Relaxed structures from a DFT study of an O vacancy holding one H in amorphous In-W-Zn oxide (In:W:Zn = 3:1:2)

They can include metastable forms and reference structures, such as a clean host or a free molecule. Learned potentials proposed many of the starting structures, and made any amorphous part.

A periodic cell (HIn30O94W10Zn20, charge +1), relaxed in r2SCAN:
155
Lattice="12.5605 0 0 0 12.5605 0 0 0 12.5605" pbc="T T T"
Zn 4.649 4.845 0.072
O 11.331 7.349 0.233
In 4.492 10.925 0.252
In 1.595 4.759 0.538
O 4.734 0.969 0.564
O 6.463 11.654 0.622
Zn 2.659 8.085 0.735
O 0.973 9.29 0.715
In 10.877 4.739 0.837
O 12.205 0.341 0.891
In 8.115 2.91 0.938
O 6.529 4.369 0.923
O 9.848 11.855 1.232
O 7.646 7.322 1.415
Zn 5.784 7.887 1.423
W 11.835 8.644 1.385
O 2.142 6.516 1.541
O 4.166 9.115 1.475
O 7.562 1.035 1.633
In 3.234 2.116 1.625
O 3.574 4.234 1.57
In 1.314 11.423 1.693
O 10.158 2.929 1.797
W 5.991 0.263 2.079
O 0.283 4.125 2.081
O 10.159 9.016 2.067
Zn 11.139 1.349 2.409
O 10.187 5.767 2.448
O 2.192 0.522 2.523
O 4.709 11.457 2.464
O 12.192 10.474 2.585
O 12.417 7.602 2.661
O 5.307 6.526 2.817
O 5.075 1.753 2.87
In 6.402 4.734 3.006
In 8.985 7.466 3.007
O 7.776 3.135 3.13
In 3.311 5.889 3.126
In 10.112 10.898 3.215
O 2.303 10.338 3.271
O 5.969 9.222 3.39
W 4.061 9.728 3.53
O 12.504 2.026 3.7
O 2.439 2.909 3.693
In 9.58 4.191 3.697
O 10.098 0.388 3.806
W 0.624 3.726 3.831
O 6.857 12.351 3.759
O 7.956 5.744 4.039
O 1.525 5.411 4.129
O 3.609 8.088 4.076
O 8.748 9.533 4.219
Zn 6.035 7.48 4.324
In 8.245 1.375 4.35
Zn 7.072 10.478 4.409
In 1.821 0.943 4.532
O 11.628 4.517 4.483
O 4.739 4.628 4.458
In 12.203 6.596 4.529
In 4.415 2.616 4.648
In 0.583 10.3 4.671
O 10.137 7.175 4.919
O 4.406 10.629 5.028
O 0.436 8.354 5.214
O 11.066 10.667 5.167
O 9.439 2.853 5.295
O 0.461 12.285 5.309
O 6.379 2.357 5.53
Zn 11.088 0.053 5.742
O 3.595 1.1 5.737
O 1.066 3.293 5.846
Zn 8.519 6.176 5.861
O 7.087 7.496 5.87
In 10.12 9.024 5.925
O 8.701 0.062 6.128
Zn 4.723 12.07 6.246
Zn 4.715 5.401 6.252
H 4.692 7.074 6.374
O 6.787 10.576 6.424
O 2.038 10.309 6.515
O 0.17 5.877 6.68
O 2.802 5.276 6.775
Zn 0.755 7.917 6.999
In 10.05 3.114 7.244
O 6.325 0.397 7.287
O 5.791 4.221 7.337
W 1.32 4.418 7.275
O 9.387 5.231 7.277
W 6.382 2.263 7.369
In 6.583 8.674 7.43
W 8.071 11.604 7.449
O 10.933 1.049 7.518
O 11.28 8.125 7.459
O 9.365 10.363 7.464
Zn 11.082 6.199 7.732
Zn 3.78 7.451 7.709
O 1.478 0.435 7.901
O 12.019 3.574 7.872
O 3.821 11.908 7.949
O 7.977 2.578 7.993
W 1.731 11.192 8.014
O 2.325 3.096 8.245
Zn 3.312 1.295 8.326
Zn 0.076 1.692 8.31
O 2.06 7.868 8.277
O 0.051 10.715 8.402
O 8.106 7.814 8.591
O 4.89 8.87 8.578
O 5.134 2.244 8.733
Zn 8.676 5.979 9.013
Zn 11.593 9.213 8.992
O 7.183 10.2 8.965
O 8.402 12.515 8.991
O 0.979 5.095 9.126
Zn 10.074 0.927 9.324
O 4.293 6.341 9.331
In 5.46 4.657 9.382
In 4.883 10.86 9.415
O 10.009 2.881 9.597
O 2.495 10.608 9.594
O 10.608 5.886 9.666
In 11.747 4.047 10.037
In 1.82 6.812 10.054
O 10.053 8.795 10.139
W 8.284 9.105 10.145
O 0.416 2.246 10.209
O 7.38 5.043 10.153
O 0.191 8.285 10.336
O 3.102 1.316 10.351
In 2.377 3.384 10.403
O 5.801 12.406 10.467
Zn 8.459 3.412 10.583
In 4.782 7.871 10.705
Zn 11.218 7.205 10.905
O 4.651 3.665 11.024
In 5.107 1.642 11.116
O 10.005 0.171 11.181
O 7.506 7.875 11.153
O 5.14 9.823 11.208
In 1.319 9.906 11.213
O 0.092 11.735 11.211
O 2.534 5.258 11.327
O 2.763 8.237 11.348
O 8.359 10.495 11.284
In 7.653 12.416 11.429
In 1.393 0.786 11.523
O 7.452 1.986 11.555
O 12.279 4.798 11.936
O 9.049 4.508 12.269
In 7.479 5.992 12.346
O 5.383 6.646 12.302
O 11.19 10.05 12.418
W 11.013 11.829 12.424
O 2.471 11.495 12.464
O 1.96 2.569 12.55

A periodic cell (HIn30O94W10Zn20, charge +1), relaxed in HSE06:
155
Lattice="12.5605 0 0 0 12.5605 0 0 0 12.5605" pbc="T T T"
Zn 4.695 4.811 0.083
O 11.341 7.375 0.221
In 4.492 10.876 0.261
In 1.587 4.741 0.512
O 4.749 1.016 0.566
O 6.429 11.661 0.608
O 0.968 9.286 0.708
In 10.862 4.709 0.838
Zn 2.639 8.078 0.751
O 12.19 0.34 0.904
In 8.101 2.913 0.951
O 6.542 4.386 0.966
O 9.844 11.845 1.232
W 11.835 8.646 1.383
O 3.566 4.202 1.543
O 2.166 6.475 1.522
O 7.642 7.295 1.455
Zn 5.783 7.864 1.459
O 4.162 9.096 1.488
O 7.534 1.034 1.588
In 3.219 2.1 1.617
In 1.32 11.418 1.681
O 10.146 2.925 1.805
W 5.981 0.273 2.062
O 0.318 4.102 2.083
O 10.172 9.005 2.075
Zn 11.146 1.354 2.418
O 10.178 5.749 2.427
O 4.711 11.461 2.436
O 2.177 0.52 2.51
O 12.418 7.597 2.642
O 12.203 10.468 2.569
O 5.053 1.723 2.874
O 5.284 6.51 2.854
In 6.439 4.761 3.043
In 9.001 7.451 3.01
O 7.774 3.121 3.139
In 3.318 5.802 3.087
O 2.31 10.328 3.249
In 10.129 10.898 3.213
O 5.966 9.249 3.384
W 4.069 9.758 3.53
O 12.509 2.042 3.724
O 2.441 2.902 3.702
In 9.586 4.183 3.694
O 6.867 12.371 3.722
O 10.1 0.382 3.803
W 0.628 3.73 3.831
O 1.545 5.401 4.117
O 8.005 5.717 4.053
O 3.659 8.139 4.129
O 8.769 9.558 4.214
In 8.264 1.373 4.351
O 11.641 4.539 4.447
Zn 5.896 7.535 4.384
Zn 7.09 10.492 4.399
In 1.836 0.941 4.512
O 4.755 4.595 4.458
In 12.218 6.607 4.517
In 4.425 2.594 4.638
In 0.599 10.297 4.656
O 10.151 7.197 4.905
O 4.396 10.686 4.997
O 0.457 8.358 5.191
O 11.095 10.669 5.152
O 9.444 2.858 5.295
O 0.49 12.276 5.27
O 6.364 2.353 5.558
Zn 11.126 0.058 5.736
O 3.585 1.107 5.731
O 1.042 3.332 5.846
Zn 8.509 6.204 5.867
O 7.051 7.501 5.87
In 10.144 9.04 5.901
O 8.677 0.061 6.117
Zn 4.698 5.352 6.264
Zn 4.715 12.084 6.266
H 4.689 7.037 6.378
O 6.772 10.581 6.424
O 2.03 10.308 6.54
O 0.161 5.889 6.651
O 2.788 5.26 6.796
Zn 0.762 7.917 6.981
In 10.043 3.122 7.243
O 6.333 0.395 7.297
W 1.294 4.44 7.276
O 9.383 5.246 7.279
W 6.379 2.256 7.382
O 5.789 4.207 7.374
O 11.287 8.14 7.441
In 6.602 8.686 7.436
O 9.338 10.356 7.413
W 8.065 11.605 7.431
O 10.941 1.067 7.507
Zn 11.081 6.211 7.73
Zn 3.792 7.468 7.731
O 1.482 0.427 7.897
O 11.998 3.595 7.866
O 7.966 2.577 7.995
W 1.748 11.195 8.028
O 3.818 11.893 7.969
Zn 3.298 1.298 8.324
Zn 0.089 1.715 8.295
O 2.27 3.105 8.251
O 2.058 7.849 8.274
O 0.073 10.739 8.418
O 8.08 7.82 8.63
O 4.909 8.877 8.57
O 5.12 2.217 8.718
Zn 8.678 5.981 9.023
Zn 11.605 9.231 8.971
O 7.191 10.202 8.963
O 8.423 12.499 8.96
O 0.929 5.135 9.095
Zn 10.073 0.934 9.32
O 4.326 6.349 9.343
In 5.48 4.673 9.403
In 4.902 10.85 9.418
O 10.011 2.889 9.598
O 2.494 10.6 9.604
O 10.61 5.903 9.673
In 11.74 4.057 10.032
In 1.794 6.818 10.044
O 10.051 8.852 10.117
O 0.41 2.258 10.207
O 7.387 5.041 10.167
W 8.287 9.115 10.159
O 0.193 8.304 10.328
O 3.088 1.32 10.352
In 2.367 3.367 10.393
O 5.797 12.408 10.463
Zn 8.461 3.406 10.598
In 4.756 7.858 10.724
Zn 11.201 7.249 10.892
O 4.659 3.656 11.012
In 5.087 1.631 11.111
O 10.025 0.149 11.188
O 7.596 7.877 11.198
O 5.131 9.802 11.202
In 1.327 9.904 11.218
O 2.481 5.234 11.283
O 8.327 10.511 11.277
O 0.112 11.735 11.25
O 2.749 8.213 11.353
In 1.383 0.791 11.512
In 7.628 12.421 11.452
O 7.457 1.978 11.56
O 12.256 4.758 11.95
O 9.03 4.501 12.292
O 5.404 6.635 12.299
In 7.492 5.999 12.372
O 11.193 10.06 12.431
W 11.012 11.83 12.441
O 1.956 2.549 12.544
O 2.492 11.477 12.475

A periodic cell (HIn30O94W10Zn20, net moment 1 μB), relaxed in r2SCAN:
155
Lattice="12.5605 0 0 0 12.5605 0 0 0 12.5605" pbc="T T T"
Zn 4.748 4.924 0.067
In 4.529 11.029 0.154
O 11.422 7.255 0.284
O 4.734 0.983 0.534
In 1.589 4.789 0.501
O 6.53 11.798 0.625
Zn 2.713 8.126 0.672
O 0.967 9.29 0.697
In 10.86 4.744 0.842
O 12.171 0.286 0.909
O 6.574 4.477 0.9
In 8.084 2.96 0.978
O 9.835 11.773 1.249
O 7.601 7.294 1.449
Zn 5.766 7.922 1.367
W 11.866 8.595 1.405
O 4.181 9.203 1.427
O 3.563 4.275 1.486
O 2.136 6.568 1.48
In 3.229 2.144 1.577
In 1.301 11.431 1.675
O 10.181 2.877 1.822
O 7.613 1.154 1.922
W 5.982 0.3 2.082
O 0.275 4.176 2.063
O 10.172 8.963 2.065
Zn 11.143 1.26 2.43
O 9.931 5.685 2.435
O 4.723 11.508 2.446
O 2.176 0.549 2.491
O 12.189 10.435 2.574
O 12.426 7.567 2.695
O 5.048 1.798 2.817
O 5.215 6.622 2.755
In 6.484 4.993 2.976
In 8.925 7.521 3.046
In 3.297 5.902 3.061
O 7.799 3.407 3.195
O 2.29 10.371 3.241
In 10.114 10.807 3.258
O 5.953 9.252 3.395
W 4.047 9.775 3.507
O 2.451 2.934 3.628
O 12.503 2.053 3.673
In 9.771 4.034 3.677
O 10.092 0.297 3.824
W 0.681 3.734 3.793
O 6.782 12.347 3.798
O 1.555 5.422 4.106
O 3.602 8.15 4.082
O 8.685 9.481 4.243
In 8.216 1.355 4.29
O 4.746 4.665 4.386
O 7.505 6.345 4.361
Zn 5.937 7.581 4.428
Zn 7.04 10.502 4.434
In 1.807 0.927 4.511
O 11.689 4.539 4.487
In 4.447 2.657 4.598
In 12.251 6.614 4.595
In 0.562 10.243 4.667
O 10.189 7.148 4.855
O 4.38 10.697 4.993
O 9.515 2.735 5.242
O 0.715 8.287 5.152
O 11.048 10.499 5.197
O 0.41 12.251 5.221
O 6.391 2.366 5.497
O 3.59 1.135 5.657
O 1.131 3.29 5.812
Zn 11.04 12.489 5.755
Zn 8.663 6.174 5.891
O 8.602 0.19 6.147
In 9.936 8.919 6.06
Zn 4.693 5.387 6.19
Zn 4.716 12.119 6.22
H 4.787 7.046 6.298
O 6.786 10.646 6.429
O 2.048 10.328 6.508
O 0.206 5.848 6.675
O 2.807 5.308 6.766
Zn 0.804 7.951 6.979
In 10.096 3.018 7.212
O 9.522 5.08 7.216
O 6.251 0.459 7.308
W 6.397 2.311 7.343
O 5.796 4.239 7.285
W 1.346 4.395 7.264
O 8.447 7.585 7.292
O 11.391 8.11 7.396
In 6.64 8.653 7.447
O 9.421 10.57 7.36
O 10.935 0.966 7.526
W 8.039 11.657 7.462
Zn 11.132 6.187 7.721
Zn 3.738 7.445 7.652
O 1.5 0.466 7.836
O 12.073 3.501 7.842
O 8.005 2.596 7.942
O 3.817 11.959 7.935
W 1.744 11.223 7.999
O 2.393 3.119 8.242
Zn 0.07 1.641 8.32
O 2.038 7.891 8.319
Zn 3.349 1.318 8.353
O 4.795 8.956 8.373
O 0.065 10.751 8.387
O 5.192 2.323 8.772
Zn 8.674 6.014 8.852
Zn 11.612 9.214 8.942
O 7.25 10.231 8.914
O 8.332 0.013 9.057
O 0.958 5.073 9.11
O 4.258 6.314 9.232
Zn 10.07 0.866 9.328
In 4.928 10.857 9.332
In 5.493 4.689 9.362
O 10.041 2.812 9.611
O 10.602 5.906 9.609
O 9.802 9.373 9.582
O 2.484 10.655 9.594
O 6.93 7.838 9.727
In 11.74 4.039 10.011
O 7.459 5.016 10.038
In 1.715 6.82 10.059
O 0.436 2.222 10.192
W 8.231 9.061 10.314
O 3.133 1.345 10.358
In 2.396 3.398 10.402
O 0.023 8.283 10.379
In 4.817 7.881 10.527
O 5.74 12.38 10.52
Zn 8.48 3.388 10.57
O 4.677 3.719 11.034
Zn 10.946 7.24 10.971
In 5.16 1.695 11.098
O 5.082 9.83 11.15
O 9.928 0.011 11.18
In 1.297 9.89 11.179
O 0.067 11.716 11.231
O 2.507 5.286 11.288
O 8.919 7.592 11.3
O 2.742 8.239 11.28
In 7.672 12.377 11.301
In 1.405 0.773 11.502
O 7.456 1.965 11.588
O 8.025 10.29 11.573
O 12.256 4.728 11.931
O 5.527 6.728 12.171
O 9.073 4.445 12.253
In 7.632 6.082 12.259
O 11.145 9.97 12.391
O 2.464 11.522 12.446
W 10.989 11.747 12.439
O 1.934 2.574 12.53

A periodic cell (HIn30O94W10Zn20, net moment 1 μB), relaxed in HSE06:
155
Lattice="12.5605 0 0 0 12.5605 0 0 0 12.5605" pbc="T T T"
Zn 4.786 4.89 0.075
In 4.514 10.952 0.201
O 11.426 7.28 0.276
O 4.763 1.059 0.539
In 1.578 4.765 0.483
O 6.479 11.803 0.577
Zn 2.688 8.102 0.677
O 0.965 9.283 0.692
In 10.843 4.723 0.848
O 12.155 0.28 0.927
O 6.589 4.497 0.946
In 8.072 2.975 0.971
O 9.837 11.757 1.258
Zn 5.762 7.892 1.408
W 11.867 8.598 1.403
O 4.169 9.163 1.447
O 3.562 4.246 1.468
O 2.152 6.52 1.466
O 7.609 7.307 1.469
In 3.221 2.133 1.579
In 1.308 11.425 1.672
O 7.576 1.159 1.821
O 10.172 2.876 1.82
W 5.978 0.314 2.041
O 0.303 4.143 2.066
O 10.187 8.958 2.075
Zn 11.145 1.263 2.441
O 9.916 5.665 2.432
O 4.739 11.5 2.41
O 2.162 0.55 2.478
O 12.201 10.427 2.566
O 12.427 7.563 2.676
O 5.027 1.758 2.836
O 5.204 6.593 2.795
In 6.496 4.975 3.021
In 3.305 5.828 3.031
In 8.939 7.519 3.049
O 7.801 3.371 3.203
O 2.305 10.375 3.23
In 10.13 10.805 3.263
O 5.951 9.257 3.396
W 4.055 9.782 3.515
O 2.447 2.922 3.643
O 12.504 2.062 3.698
In 9.772 4.014 3.666
O 6.82 12.369 3.739
O 10.084 0.294 3.826
W 0.682 3.732 3.797
O 1.569 5.405 4.092
O 3.619 8.19 4.119
O 8.7 9.493 4.236
In 8.224 1.349 4.316
O 4.753 4.623 4.392
O 11.691 4.554 4.446
O 7.516 6.338 4.356
Zn 5.939 7.588 4.445
Zn 7.051 10.519 4.413
In 1.817 0.916 4.488
In 4.448 2.625 4.6
In 12.259 6.618 4.577
In 0.573 10.237 4.652
O 10.198 7.162 4.845
O 4.384 10.728 4.972
O 0.71 8.29 5.133
O 9.509 2.75 5.248
O 11.065 10.497 5.187
O 0.433 12.238 5.19
O 6.373 2.36 5.529
O 3.57 1.129 5.656
O 1.099 3.328 5.816
Zn 11.076 12.487 5.758
Zn 8.67 6.203 5.899
In 9.95 8.927 6.05
O 8.582 0.204 6.159
Zn 4.682 5.351 6.2
Zn 4.7 12.122 6.243
H 4.796 7.021 6.296
O 6.797 10.668 6.418
O 2.034 10.326 6.534
O 0.199 5.857 6.641
O 2.799 5.279 6.787
Zn 0.806 7.95 6.962
In 10.09 3.025 7.214
O 9.526 5.084 7.214
O 6.254 0.46 7.329
O 5.802 4.233 7.313
W 1.322 4.415 7.268
O 8.45 7.605 7.293
O 9.418 10.58 7.336
W 6.391 2.304 7.362
O 11.397 8.12 7.387
In 6.65 8.68 7.42
O 10.941 0.989 7.521
W 8.046 11.66 7.46
Zn 11.142 6.194 7.725
Zn 3.762 7.475 7.676
O 1.497 0.455 7.844
O 12.054 3.518 7.843
O 7.991 2.595 7.955
W 1.745 11.221 8.014
O 3.805 11.943 7.956
Zn 0.084 1.667 8.312
O 2.333 3.125 8.256
O 2.041 7.874 8.303
Zn 3.331 1.317 8.357
O 4.824 8.978 8.372
O 0.069 10.771 8.396
O 5.162 2.316 8.751
Zn 8.689 5.996 8.85
Zn 11.612 9.226 8.931
O 7.264 10.239 8.892
O 8.356 0.001 9.05
O 0.904 5.125 9.074
Zn 10.073 0.883 9.332
O 4.288 6.334 9.253
In 4.944 10.863 9.338
In 5.503 4.708 9.37
O 10.046 2.827 9.618
O 10.603 5.916 9.615
O 9.794 9.35 9.575
O 2.463 10.647 9.604
O 6.923 7.874 9.747
In 11.741 4.049 10.013
O 7.458 5.026 10.033
In 1.715 6.829 10.044
O 0.435 2.231 10.2
W 8.229 9.068 10.31
O 3.127 1.343 10.365
In 2.392 3.372 10.402
O 0.032 8.296 10.37
O 5.769 12.413 10.459
Zn 8.476 3.4 10.572
In 4.826 7.885 10.551
O 4.687 3.715 11.019
Zn 10.938 7.269 10.963
In 5.155 1.689 11.091
O 5.059 9.84 11.147
O 9.936 0.008 11.203
O 2.447 5.253 11.249
In 1.296 9.883 11.187
O 8.9 7.614 11.313
O 2.741 8.222 11.282
O 0.083 11.719 11.27
In 7.665 12.393 11.289
In 1.405 0.77 11.501
O 8.017 10.309 11.542
O 7.457 1.974 11.573
O 12.23 4.7 11.95
O 5.541 6.719 12.181
O 9.052 4.461 12.27
In 7.642 6.108 12.292
O 11.151 9.982 12.405
O 1.936 2.552 12.53
O 2.481 11.512 12.464
W 10.986 11.749 12.46

A periodic cell (HIn30O94W10Zn20, charge -1), relaxed in r2SCAN:
155
Lattice="12.5605 0 0 0 12.5605 0 0 0 12.5605" pbc="T T T"
Zn 4.771 4.988 0.147
O 11.511 7.362 0.254
O 4.744 0.998 0.469
In 1.564 4.786 0.461
Zn 2.681 8.117 0.636
O 1.012 9.387 0.715
O 6.619 11.85 0.679
In 10.875 4.746 0.926
O 12.077 0.35 0.99
O 6.538 4.473 1.025
In 8.079 2.991 1.143
O 9.733 11.766 1.222
O 2.118 6.554 1.428
W 11.852 8.687 1.418
O 4.127 9.263 1.36
In 3.288 2.166 1.537
O 3.52 4.274 1.476
Zn 5.779 7.905 1.513
O 7.597 7.232 1.605
In 1.307 11.445 1.579
O 10.18 2.93 1.916
O 7.639 1.203 2.093
O 0.31 4.172 2.09
O 10.164 8.962 2.105
W 6.028 0.253 2.179
O 2.046 0.654 2.28
O 4.678 11.517 2.365
Zn 11.094 1.325 2.51
O 9.996 5.757 2.496
O 12.17 10.52 2.551
O 12.495 7.673 2.683
O 5.047 1.746 2.835
O 5.122 6.523 2.802
In 3.224 5.836 3.044
In 6.406 4.938 3.154
In 8.864 7.499 3.211
In 9.978 10.839 3.215
O 7.842 3.491 3.309
O 5.875 9.035 3.31
W 3.949 9.733 3.28
O 2.292 10.628 3.354
O 2.414 2.942 3.652
O 3.298 8.162 3.739
O 10.025 0.312 3.814
O 12.434 2.1 3.765
W 0.705 3.759 3.837
In 9.79 4.139 3.768
O 6.792 12.184 3.77
O 1.525 5.487 4.13
O 8.576 9.502 4.248
In 1.646 0.855 4.286
In 8.22 1.38 4.371
O 4.705 4.47 4.459
O 11.714 4.609 4.515
O 7.367 6.359 4.548
Zn 5.659 7.466 4.525
Zn 6.804 10.348 4.528
In 12.255 6.702 4.554
In 0.478 10.329 4.631
In 4.484 2.406 4.763
O 10.232 7.239 4.843
O 4.631 10.41 4.857
O 10.965 10.577 5.112
O 9.661 2.716 5.223
O 0.672 8.412 5.186
O 3.415 0.743 5.284
O 0.335 12.292 5.314
O 6.532 2.105 5.482
Zn 10.957 0.01 5.758
O 1.149 3.446 5.859
In 9.947 8.979 5.943
H 4.783 7.337 5.987
Zn 4.028 11.676 6.068
O 8.695 0.088 6.207
Zn 4.649 4.874 6.366
Zn 7.702 6.036 6.473
O 2.212 10.53 6.468
O 0.175 5.993 6.637
O 6.918 10.563 6.551
O 2.858 5.501 6.831
O 4.575 2.684 6.948
Zn 0.759 8.009 7.003
In 10.11 3.136 7.176
W 1.348 4.587 7.277
O 9.366 5.262 7.304
W 6.432 2.129 7.406
O 6.276 4.918 7.353
O 11.311 8.182 7.381
O 9.551 10.469 7.456
W 8.154 11.562 7.542
O 10.964 1.083 7.553
O 8.118 2.603 7.63
Zn 3.829 7.56 7.577
In 6.87 8.501 7.614
O 6.404 0.376 7.657
Zn 11.035 6.285 7.652
O 12.032 3.656 7.849
O 1.55 0.586 7.875
O 3.877 12.042 7.933
W 1.725 11.34 7.985
Zn 3.401 1.503 8.132
O 2.106 8.049 8.239
O 0.033 10.826 8.218
Zn 0.098 1.783 8.264
O 2.289 3.298 8.283
O 4.948 8.995 8.338
Zn 11.574 9.34 8.882
O 0.878 5.298 9.046
O 7.358 10.207 9.027
O 5.899 2.668 9.125
O 8.479 12.507 9.143
Zn 8.871 5.49 9.174
O 4.273 6.419 9.244
In 5.123 10.928 9.221
Zn 10.08 1.017 9.328
In 5.619 4.836 9.396
O 9.987 2.98 9.641
O 10.686 5.973 9.644
O 9.808 9.131 9.628
O 2.401 10.784 9.573
O 6.956 7.847 9.918
In 11.806 4.105 10.028
In 1.779 6.954 9.977
O 3.278 1.472 10.174
O 0.465 2.293 10.15
O 7.482 5.035 10.343
O 0.045 8.414 10.302
In 2.527 3.487 10.406
W 8.281 9.006 10.503
In 4.822 7.958 10.584
O 5.76 12.417 10.607
Zn 8.483 3.32 10.788
Zn 11.011 7.346 10.961
In 5.263 1.832 11.087
O 4.66 3.866 11.085
O 5.091 9.929 11.089
O 9.977 0.187 11.241
O 2.404 5.38 11.235
In 1.274 9.974 11.184
In 1.526 0.822 11.339
O 2.744 8.336 11.263
O 0.075 11.825 11.251
In 7.731 12.405 11.342
O 8.937 7.608 11.548
O 7.481 1.958 11.746
O 8.148 10.352 11.654
O 12.222 4.717 11.982
O 5.516 6.808 12.273
O 2.487 11.606 12.349
O 2.022 2.596 12.428
O 9.075 4.439 12.399
In 7.625 6.065 12.421
O 11.194 10.06 12.413
In 4.6 11.305 12.524
W 10.976 11.849 12.491

A periodic cell (HIn30O94W10Zn20, charge -1), relaxed in HSE06:
155
Lattice="12.5605 0 0 0 12.5605 0 0 0 12.5605" pbc="T T T"
Zn 4.696 4.959 0.074
O 11.423 7.453 0.15
O 4.731 1.051 0.415
In 1.517 4.735 0.436
Zn 2.603 8.052 0.661
O 0.983 9.378 0.684
O 6.67 11.952 0.664
In 10.83 4.73 0.913
O 12.096 0.363 0.997
O 6.444 4.41 0.964
In 8.025 2.987 1.169
O 9.761 11.803 1.235
O 3.496 4.201 1.421
O 2.105 6.459 1.445
W 11.795 8.713 1.364
In 3.271 2.119 1.522
O 4.054 9.114 1.483
Zn 5.717 7.847 1.569
In 1.321 11.429 1.561
O 7.469 6.905 1.839
O 10.149 2.93 1.906
O 0.276 4.144 2.084
O 10.117 8.972 2.075
W 6.033 0.212 2.203
O 7.617 1.257 2.197
O 4.69 11.48 2.23
O 2.034 0.639 2.284
Zn 11.07 1.326 2.505
O 10.051 5.781 2.494
O 12.159 10.502 2.516
O 12.431 7.665 2.595
O 4.993 1.641 2.862
O 4.994 6.523 2.869
In 3.205 5.624 3.02
In 6.485 5.112 3.05
In 8.881 7.493 3.243
In 9.981 10.835 3.215
O 7.83 3.615 3.283
O 5.878 9.017 3.318
W 3.931 9.702 3.309
O 2.287 10.608 3.318
O 2.374 2.981 3.628
In 9.785 4.151 3.738
O 6.807 12.101 3.716
O 10.017 0.297 3.82
O 12.413 2.096 3.777
W 0.661 3.748 3.822
O 3.313 8.234 3.981
O 1.494 5.475 4.117
O 8.611 9.483 4.249
In 1.661 0.889 4.278
In 8.243 1.373 4.375
O 4.742 4.436 4.425
O 11.696 4.619 4.5
In 12.263 6.707 4.492
Zn 5.63 7.477 4.533
O 7.345 6.421 4.613
In 0.477 10.333 4.59
Zn 6.821 10.302 4.553
In 4.564 2.409 4.8
O 10.255 7.245 4.843
O 4.688 10.508 4.799
O 10.972 10.584 5.103
O 9.657 2.724 5.183
O 0.602 8.428 5.164
O 0.352 12.287 5.246
O 3.396 0.81 5.308
O 6.562 1.978 5.494
Zn 10.995 0.019 5.748
O 1.096 3.443 5.847
In 9.993 8.983 5.938
H 4.783 7.194 6.042
Zn 3.993 11.702 6.041
Zn 4.717 5.165 6.214
O 8.76 0.028 6.255
Zn 7.718 6.077 6.505
O 2.216 10.531 6.463
O 0.183 5.993 6.61
O 7.057 10.518 6.569
O 2.856 5.426 6.807
O 4.664 2.554 7.006
Zn 0.74 8.004 6.983
In 10.114 3.139 7.132
W 1.339 4.589 7.242
O 6.231 5.005 7.349
O 9.37 5.249 7.295
W 6.462 2.028 7.44
O 11.302 8.17 7.4
O 10.998 1.127 7.54
O 8.13 2.581 7.558
Zn 11.043 6.261 7.631
Zn 3.885 7.646 7.616
O 9.657 10.424 7.572
W 8.249 11.517 7.593
O 6.467 0.285 7.722
In 6.944 8.509 7.69
O 12 3.699 7.845
O 1.545 0.544 7.883
O 3.883 12.008 7.932
W 1.749 11.311 7.993
Zn 3.39 1.467 8.125
Zn 0.147 1.834 8.225
O 2.231 3.254 8.247
O 2.129 8.027 8.181
O 0.065 10.809 8.215
O 5.011 9.054 8.313
Zn 11.461 9.407 8.854
O 0.906 5.305 9.018
O 6.036 2.654 9.146
O 7.407 10.226 9.057
Zn 8.888 5.465 9.163
In 5.188 10.951 9.206
O 8.555 12.514 9.159
Zn 10.121 1.081 9.325
In 5.622 4.857 9.344
O 4.283 6.482 9.293
O 10.694 5.959 9.648
O 2.418 10.761 9.574
O 9.962 3.029 9.651
O 9.833 8.826 9.836
In 1.886 6.94 9.924
O 6.95 7.904 9.939
In 11.804 4.112 10.013
O 0.451 2.308 10.141
O 3.268 1.478 10.164
O 0.138 8.472 10.199
O 7.469 5.077 10.333
In 2.485 3.474 10.359
W 8.256 9.008 10.64
O 5.76 12.451 10.604
In 4.838 7.993 10.653
Zn 8.458 3.352 10.804
Zn 11.206 7.38 10.817
O 4.629 3.887 10.975
In 5.255 1.876 11.061
O 5.121 9.971 11.113
O 2.367 5.343 11.224
In 1.3 9.973 11.176
O 10.027 0.276 11.273
In 1.513 0.826 11.326
O 2.76 8.311 11.284
O 0.091 11.834 11.268
In 7.752 12.492 11.311
O 8.251 10.505 11.588
O 7.466 1.988 11.76
O 8.543 7.809 11.933
O 12.177 4.712 11.982
O 5.48 6.81 12.318
O 2.499 11.612 12.342
O 2 2.575 12.41
O 9.015 4.452 12.437
O 11.183 10.109 12.405
In 4.627 11.453 12.439
In 7.527 6.004 12.462
W 10.985 11.894 12.502
